First-principles data

crystal, symmetry, case, theory, remark, result
"SiHI2 adsorbed on (111)-oriented, Ni/Si-terminated NiSi after prior adsorption of 5.2 I atoms per nm²", -, cell cross-section 1.16 nm^2, rev-vdW-DF2, "the layer rearranges into a higher form than its reference, and a lower one may exist; an adsorbed state may be short-lived", total net Bader charge summed over the adsorbate atoms -0.03 e; ΔΦ (after minus before adsorption) -0.16 eV; highest harmonic vibrational frequency of the adsorbate 2079 cm⁻¹
elementary step H2* + F* ⟶ HF* + H* on F-precovered Ru(0001) at 11.8 F per nm², -, cell cross-section 1.02 nm^2, harmonic transition-state theory on r2SCAN+rVV10//rev-vdW-DF2, the same calculation in rev-vdW-DF2 missed its lab check on clean surfaces' barriers, "log10 k_fwd (s⁻¹ per site, unit coverages) at 200 °C 6.4; log10 k_fwd (s⁻¹ per site, unit coverages) at 300 °C 6.9; log10 k_fwd (s⁻¹ per site, unit coverages) at 400 °C 7.3"
non-crystalline In–Ga–Zn oxide with [In]:[Ga]:[Zn] = 1:3:6, -, "Ga atom (with a share of the trapped electrons; neighbours O at 1.84, 1.85 and 1.86 Å; nearest metal Ga at 2.43 Å; 1.61 Å from the defect) at an O vacancy (charge 0; the missing O was bonded to 2 Ga and 1 Zn; nearest metals Ga at 1.5 Å, Ga at 1.6 Å, Zn at 2.4 Å, Ga at 3.3 Å and Zn at 3.5 Å)", r2SCAN ΔSCF, not checked against measurements; a learned potential made the glass, XPS chemical shift ΔEb of the Ga 2p level relative to its mean in the defect-free film -0.59 eV
amorphous In-Ga-Zn oxide (In:Ga:Zn = 1:4:1), -, "O atom (neighbours Ga at 1.80 Å (which has 4 O), Ga at 1.83 Å (4 O); 2.56 Å from the defect) at interstitial H (charge -1; as H on metal; nearest metals Ga at 1.7 Å, Zn at 1.9 Å, Ga at 2.5 Å, Ga at 2.6 Å and Ga at 3.2 Å)", r2SCAN ΔSCF, "not checked against measurements; a learned potential made the glass; usually not the lowest form at this charge; without the cell's charged background, about 0.2 eV higher per unit of positive charge", XPS chemical shift ΔEb of the O 1s level relative to its mean in the defect-free film -0.72 eV
pristine Co(0001), -, "surface Co atom (bonded to 9 Co, and to C and O of the adsorbate; level with the adsorbate-free surface's top heavy atom; one of 3 alike) beside intact adsorbed tricarbonyl(1,3-cyclohexadiene)ruthenium, surface coverage 1.19 nm⁻²", r2SCAN ΔSCF on r2SCAN+rVV10 geometries, "its lab check passed, but had no case like this; its calibration, in a metal, may not carry over; about the mean of a spin-split line", Co 2p3/2 core-level binding energy relative to EF (calibrated against one experimental peak) 778.37 eV
h-BN, P63/mmc, "Mg on B's site next to a vacancy of N, at the measured lattice, charge +1, spin 1/2, about Cs symmetry, nucleus: N with 2 B at 1.42 Å and 1 Mg at 1.98 Å, with the most spin, mean of 2 alike", DFT-HSE06, -, ¹⁴N isotropic hyperfine coupling constant 44.5 MHz; dipolar hyperfine coupling T of ¹⁴N (A∥ = A_iso + 2T) 21.2 MHz; ¹⁴N nuclear quadrupole coupling constant 2.16 MHz; asymmetry parameter η 0.46; integrated spin magnetization in the atom's Voronoi volume 0.406 electrons; spin-up minus spin-down s occupation in the atom's PAW sphere 0.021 electrons
non-crystalline In–Ga–Zn oxide with [In]:[Ga]:[Zn] = 1:2:1, -, "O atom (bonded to 1 Ga and 2 Zn; 2.83 Å from the defect) at an O vacancy holding one H (charge +1; as H on metal; the missing O was bonded to 1 In and 2 Ga; nearest metals Ga at 1.6 Å, Ga at 2.8 Å, In at 2.8 Å, In at 2.9 Å and Zn at 3.2 Å)", DFT-r2SCAN, such values missed their lab check; a learned potential made the glass, ¹⁷O quadrupole coupling C_Q (eQV_zz/h) 4.53 MHz; electric field gradient asymmetry parameter 0.86
β-Ga2O3, C2/m, "C on O's site next to Li on Ga's site, charge +1, spin 1/2, on the Ga site with 6 O at a mean 2.00 Å and the O site with 4 Ga at a mean 2.01 Å, about Cs symmetry, nucleus: O with 4 Ga at 1.85 to 2.09 Å, 3.87 Å from the atom with the most spin, mean of 2 alike", r2SCAN on HSE06 geometries, this charge is never the stable one; in a test radical the isotropic part was over 25% off the all-electron value, isotropic ¹⁷O hyperfine constant A_iso -5.71 MHz; anisotropic ¹⁷O hyperfine coupling constant b (A∥ = a + 2b) -1.08 MHz
In_Hf point defect close to the interface of amorphous HfO2 on amorphous In2O3, -, "site in the amorphous HfO2 film, 1.3 Å off interface 1, CN = 6 (O)", DFT-HSE06, one site in one model; a metastable level; not converged with the cell's size; this method missed its lab check, "(0/-1) charge transition level above the VBM of amorphous In2O3 1.13 eV; separation between the amorphous In2O3 conduction-band edge and the 0/-1 trap level, EC − Et 0.91 eV; (0/-1) charge transition level above the VBM of amorphous HfO2 1.42 eV; separation between the amorphous HfO2 conduction-band edge and the 0/-1 trap level, EC − Et 4.14 eV"
diamond-cubic germanium, -, "defect pair of an In substitutional and interstitial F (In_Ge–F_i), ground-state configuration in each charge state", DD-r2SCAN, -, minimum principal component of the elastic dipole tensor for q = 0 (positive = expansive) 9.2 eV; second-largest principal component of the elastic dipole tensor for charge state 0 (positive if the defect expands the lattice) 10.3 eV; largest eigenvalue of the defect force-dipole tensor at charge 0 (positive when the defect expands the lattice) 16.0 eV
aqueous-phase In–N bond scission by HF + H3O⁺ in the InN model cluster InCl2(H2O)-NHIn(OH)2(H2O), -, "3 additional explicit water molecules, 1 M preassociated etchant, incoming ligand binds to the metal first", ωB97M-V/SMD//B3LYP-D4, "this method missed its lab check; includes the metal's uptake of water; the metal may hold too few waters; forms with a further bridge, which can be much lower, were left out", "ΔG of the reactant complex vs. separated reactants (25 °C) -100.9 kJ mol⁻¹; Gibbs free energy of the first transition state (In-F bond formation) relative to the separated reactants at 25 °C -87.7 kJ mol⁻¹; ΔG(separated reactants → intermediate) at 25 °C, with the bond still intact and a new ligand other than water on the metal -107.1 kJ mol⁻¹; G(TS2) − G(separated reactants) for In–N bond breaking with H transfer at 25 °C -43.5 kJ mol⁻¹"
Co diffusion along the coincident-site Cu(111)/Si3N4(0001) heterointerface (β-Si3N4), -, "9:1 lattice match, 0° rotation, strains of -0.3% and -0.3% in Si3N4", DFT-r2SCAN, this method missed its lab check; an idealized interface, "activation energy for diffusion along [-101] (including any defect formation energy) 1.96 eV; activation energy for diffusion along [1-21] (including any defect formation energy) 1.96 eV; minimum activation energy over directions, referenced to bulk diffusion -0.02 eV; lowest grain-boundary diffusion activation energy relative to bulk, including the segregation energy -0.28 eV"
Si3N4/GaN (polar faces), -, "N atom (bonded to 1 N at 1.64 Å, 2 Si at 1.78 to 1.82 Å and 1 Ga at 2.06 Å; 2.7 Å from the defect's centre; 1.3 Å into the amorphous Si3N4 from the interface at the Ga face (0001) of GaN) at an N dangling bond (backed by two Si and one Ga) (charge +1; 1.3 Å into the amorphous Si3N4 from the interface at the Ga face (0001) of GaN) in a stack", r2SCAN ΔSCF on HSE06 geometries, atoms' shifts narrowly missed their lab check; one small model of the interface; includes a wider rearrangement of the stack, N 1s core-level shift relative to the same atom in the defect-free structure 2.44 eV
6-layer MoS2 with the layer registry AbA/BcB/CaC/BcB/CaC/AbA, -, "stacking listed bottom to top, anions in uppercase", optB86b-vdW, not checked against measurements, site-averaged electrostatic potential difference φ_2 − φ_1 (layers indexed bottom to top) -50.2 mV; site-averaged electrostatic potential difference φ_3 − φ_2 (layers indexed bottom to top) -57.7 mV; site-averaged electrostatic potential difference φ_4 − φ_3 (layers indexed bottom to top) 56.7 mV; site-averaged electrostatic potential difference φ_5 − φ_4 (layers indexed bottom to top) -58.4 mV; site-averaged electrostatic potential difference φ_6 − φ_5 (layers indexed bottom to top) -66.5 mV
Al on Si's site near the interface of SiO2 on the polar faces of 4H-SiC, -, "3.2 Å into the 4H-SiC from interface 1, the Si face, (0001), of 4H-SiC against SiO2, at a site bonded to 4 C", DFT-r2SCAN, one site in one model; shallow levels aren't counted, lowest-energy charge state throughout the 4H-SiC gap -1 e
clean Si(001)-2x1, -, "reaction Bi (adatom) + Si (top layer) → Bi (top layer) + Si (adatom) (an adatom's exchange into the top layer), periodic surface cell, 2.36 nm²", HSE06-D3(BJ)//r2SCAN+rVV10, not checked against measurements; its electronic state is in doubt, ΔrE -0.17 eV